DFT results

ZrTa3Al2C2 (space group P3m1)
functional: r²SCAN+SOC
D(E) averaged from about 0.2 eV below to about 0.2 eV above EF: 0.314 states/eV per atom

Pb4SnSSe4 (space group C2/m), (110) surface, 8.1 Å film
functional: r²SCAN+SOC
EA: 3.80 eV

(010) lithium orthoantimonate surface (space group P2/c), 12.2 Å thick layer
functional: DFT (PBEsol)
EA: 4.47 eV

germanium telluride, neutral Te vacancy defect (VTe) in a sheet, calculated in a cell of 32 atoms
functional: HSE06 hybrid DFT
calculated largest energy gap near the Fermi level: 1.673 eV
calculated energy gap between occupied and unoccupied states: 1.673 eV

LiO2Cl, 2D form
functional: DFT-LDA
IP: 4.67 eV

MgAlInTe4 (space group Ama2)
functional: HSE06 hybrid DFT
ΔEf: -0.64 eV atom⁻¹

Al3B4N6As (space group R3m)
functional: DFT (PBEsol)
ΔEf: -0.77 eV atom⁻¹

Mg2Pb2SnS5 (space group R3m), (11-20) surface, 7.9 Å film
functional: vdW-DF2
remark: doubtful: the cells may differ in a second way, such as a distortion that only some of them made, so their differences needn't come from the stated change
IP: 5.31 eV